Calculated properties

The Cl(O)–Sc(Zr) pair in monoclinic ZrO2 in P2_1/c (charge -1, spin 1/2, on the O site with 3 Zr at a mean 2.09 Å, about C1 symmetry, nucleus: Cl with 1 Sc at 2.40 Å, 2 Zr at 2.44 to 2.56 Å and 3 O at 2.69 to 2.74 Å, part of the defect, 2.44 Å from the atom with the most spin) was studied in HSE06 (remark: the isotropic part lacks core polarization; in a test radical the isotropic part was over 25% off the all-electron value), where its isotropic part of the ³⁵Cl hyperfine interaction equals -2.25 MHz and its b(³⁵Cl) (with A∥ = a + 2b) equals 0.42 MHz. Cl on C's site next to Sc on Si's site in 4H-SiC in P63mc (4H polytype, charge -1, spin 1/2, on the hexagonal site of C and the quasi-cubic site of Si, about C1 symmetry, nucleus: Cl with 2 Si at 2.14 to 2.38 Å and 1 Sc at 2.33 Å, part of the defect, 2.38 Å from the atom with the most spin) was studied in HSE06 (remark: the isotropic part lacks core polarization; in a test radical the isotropic part was over 25% off the all-electron value), where its isotropic part of the ³⁵Cl hyperfine interaction equals 45.9 MHz and its b(³⁵Cl) (with A∥ = a + 2b) equals 2.55 MHz.